α-quartz SiO2; non-SCC DFTB (tight binding); E − E(P6222) -3.51 meV per atom